We ran r²SCAN-L on triclinic HgZn4TeS4 (P1) (remark: doubtful: it includes the strain energy of another functional's geometry) and found that its ΔH_mix relative to HgZn4S5 (I-4) and HgZn4Te5 (I-4) is 21.77 meV per atom.